Simulation summary

crystal  case  theory  remark  result
isolated slab with 8 metal-atom layers built from bulk P42/nmc HfO₂ in the (112) orientation  indexed on a 3.6 × 3.6 × 5.2 Å cell, with 3 HCl taken up on each face per 36 Å² cell  r2SCAN+rVV10  not checked against measurements; it may have no barrier to the lower form; only metastable  bulk-referenced out-of-plane strain between cation planes 1 and 2 (labeled from the surface, two-face average) -1.5 %; bulk-referenced out-of-plane strain between cation planes 2 and 3 (labeled from the surface, two-face average) -1.5 %; bulk-referenced out-of-plane strain between cation planes 3 and 4 (labeled from the surface, two-face average) 2.1 %; bulk-referenced out-of-plane strain between cation planes 4 and 5 (labeled from the surface, two-face average) -2.5 %
a free-standing (100) film of 16 cation layers cut from tetragonal (P42/nmc) ZrO2  indexed on a 3.6 × 3.6 × 5.2 Å cell, bare  r2SCAN+rVV10  this method missed its lab check  bulk-referenced out-of-plane strain between cation planes 1 and 2 (labeled from the surface, two-face average) -32.8 %; bulk-referenced out-of-plane strain between cation planes 2 and 3 (labeled from the surface, two-face average) 31.8 %; bulk-referenced out-of-plane strain between cation planes 3 and 4 (labeled from the surface, two-face average) -17.0 %; bulk-referenced out-of-plane strain between cation planes 4 and 5 (labeled from the surface, two-face average) 12.4 %; bulk-referenced out-of-plane strain between cation planes 5 and 6 (labeled from the surface, two-face average) -7.4 %; bulk-referenced out-of-plane strain between cation planes 6 and 7 (labeled from the surface, two-face average) 5.2 %